Crystal, Case, Method, Remark, Quadrupole coupling C_Q of ¹⁷O [MHz]
InGaZnO4 (amorphous), "O atom (bonded to 2 In and 1 Ga; 3.08 Å from the defect) at interstitial H (charge +1; as a hydroxyl; nearest metals Zn at 2.5 Å, In at 2.6 Å, Ga at 3.0 Å, In at 3.0 Å and In at 3.2 Å)", LAK on r²SCAN geometries, such values missed their lab check; a learned potential made the glass; includes a lasting rearrangement of the glass, 4.20